r²SCAN+rVV10 run on RbYMnSe₃ [Cmcm, #63] finished: electron density-of-states effective mass = 4.2 m_0, effective density of states in the conduction band at 300 K = 2.2e+20 per cm³, separation between the lowest conduction band and the next one of the same spin = 0.03 eV, hole eff. mass = 2.8 m_0, mdh* = 5.1 m_0, effective valence band density of states (300 K) = 2.9e+20 per cm³
r²SCAN+U run on BiFe₂GaO₆ [C2/c, #15] finished: electron density-of-states effective mass = 2.9 m_0, effective density of states in the conduction band at 300 K = 1.3e+20 per cm³, separation between the lowest conduction band and the next one of the same spin = 0.14 eV, hole eff. mass = 3.5 m_0, mdh* = 5.7 m_0, effective valence band density of states (300 K) = 3.4e+20 per cm³
r2SCAN meta-GGA run on SrPdO3 [R-3c] finished: electron density-of-states effective mass = 5.7 m_0, effective density of states in the conduction band at 300 K = 3.4e+20 per cm³, energy separation to the next conduction band = 0.31 eV, hole eff. mass = 1.8 m_0, mdh* = 5.5 m_0, effective valence band density of states (300 K) = 3.2e+20 per cm³
r2SCAN meta-GGA run on BaRhAsO₆ [P312, #149] finished: electron density-of-states effective mass = 6.2 m_0, effective density of states in the conduction band at 300 K = 3.9e+20 per cm³, separation between the lowest conduction band and the next one of the same spin = 0.08 eV, hole eff. mass = 5.9 m_0, mdh* = 5.2 m_0, effective valence band density of states (300 K) = 2.9e+20 per cm³
r²SCAN+rVV10 run on K₂Zn₂AsP [P6̄m2, #187] finished: electron density-of-states effective mass = 0.15 m_0, effective density of states in the conduction band at 300 K = 1.4e+18 per cm³, energy separation to the next conduction band = 0.57 eV, hole eff. mass = 0.43 m_0, mdh* = 1.5 m_0, effective valence band density of states (300 K) = 4.6e+19 per cm³
r2SCAN meta-GGA run on GdY₃O₆ [C2, #5] finished: electron density-of-states effective mass = 0.60 m_0, effective density of states in the conduction band at 300 K = 1.2e+19 per cm³, separation between the lowest conduction band and the next one of the same spin = 0.34 eV, opposite-spin CB edge relative to the overall CB minimum = 0.00 eV, hole eff. mass = 6.0 m_0, mdh* = 6.6 m_0
r2SCAN meta-GGA run on SrAlF5 [C2/c] finished: electron density-of-states effective mass = 0.56 m_0, effective density of states in the conduction band at 300 K = 1.1e+19 per cm³, energy separation to the next conduction band = 1.95 eV, hole eff. mass = 15 m_0, mdh* = 17 m_0, effective valence band density of states (300 K) = 1.7e+21 per cm³
r2SCAN meta-GGA run on LiCa₂AuN₂ [P4₂/mnm, #136] finished: electron density-of-states effective mass = 2.0 m_0, effective density of states in the conduction band at 300 K = 7.3e+19 per cm³, energy separation to the next conduction band = 0.00 eV, hole eff. mass = 2.1 m_0, mdh* = 4.4 m_0, effective valence band density of states (300 K) = 2.3e+20 per cm³
r²SCAN+rVV10 run on Ba₂GdGaS₅ [P1̄, #2] finished: electron density-of-states effective mass = 0.69 m_0, effective density of states in the conduction band at 300 K = 1.4e+19 per cm³, separation between the lowest conduction band and the next one of the same spin = 0.56 eV, hole eff. mass = 1.0 m_0, mdh* = 1.4 m_0, effective valence band density of states (300 K) = 4.2e+19 per cm³
r2SCAN meta-GGA run on LiZrCoSn [F4̄3m, #216] finished: electron density-of-states effective mass = 6.7 m_0, effective density of states in the conduction band at 300 K = 4.4e+20 per cm³, energy separation to the next conduction band = 0.88 eV, hole eff. mass = 1.3 m_0, mdh* = 5.1 m_0, effective valence band density of states (300 K) = 2.9e+20 per cm³
r²SCAN+rVV10 run on C10H14B2Cl4N2O4Pt [P-1] finished: electron density-of-states effective mass = 4.4 m_0, effective density of states in the conduction band at 300 K = 2.3e+20 per cm³, energy separation to the next conduction band = 0.10 eV, hole eff. mass = 11 m_0, mdh* = 13 m_0, effective valence band density of states (300 K) = 1.2e+21 per cm³
r²SCAN+U run on MnNbVO6 [Pca21] finished: electron density-of-states effective mass = 3.7 m_0, effective density of states in the conduction band at 300 K = 1.8e+20 per cm³, separation between the lowest conduction band and the next one of the same spin = 0.00 eV, opposite-spin CB edge relative to the overall CB minimum = 0.34 eV, hole eff. mass = 4.8 m_0, mdh* = 5.8 m_0
r2SCAN meta-GGA run on BaTi(AsO₄)₂ [C2/m, #12] finished: electron density-of-states effective mass = 2.7 m_0, effective density of states in the conduction band at 300 K = 1.1e+20 per cm³, energy separation to the next conduction band = 0.41 eV, hole eff. mass = 2.5 m_0, mdh* = 6.0 m_0, effective valence band density of states (300 K) = 3.7e+20 per cm³
r²SCAN+U run on CsCeIn₂Br₆ [R3, #146] finished: electron density-of-states effective mass = 34 m_0, effective density of states in the conduction band at 300 K = 4.9e+21 per cm³, separation between the lowest conduction band and the next one of the same spin = 0.00 eV, opposite-spin CB edge relative to the overall CB minimum = 0.85 eV, hole eff. mass = 34 m_0, mdh* = 9.2 m_0
r²SCAN+rVV10 run on K2Y2ZrS6 [C2/m] finished: electron density-of-states effective mass = 1.2 m_0, effective density of states in the conduction band at 300 K = 3.3e+19 per cm³, energy separation to the next conduction band = 0.29 eV, hole eff. mass = 0.85 m_0, mdh* = 1.8 m_0, effective valence band density of states (300 K) = 6.1e+19 per cm³
r2SCAN meta-GGA run on Na₂H₂P₂O₇ [Fddd, #70] finished: electron density-of-states effective mass = 0.54 m_0, effective density of states in the conduction band at 300 K = 1e+19 per cm³, energy separation to the next conduction band = 0.63 eV, hole eff. mass = 21 m_0, mdh* = 14 m_0, effective valence band density of states (300 K) = 1.4e+21 per cm³